When PtSn2Se6 in C2/m, #12 (biaxial ε∥ = -2%, (001) plane) is calculated with r2SCAN+rVV10, the total energy per atom referenced to zero strain is 4.944 meV atom⁻¹ and the average in-plane stress (σxx + σyy)/2 (tensile > 0) is -1.615 GPa.
When Pd2PtCoSi5 in P3m1, #156 is calculated with HSEsol+SOC, the theoretical E_gap is 0.00 eV.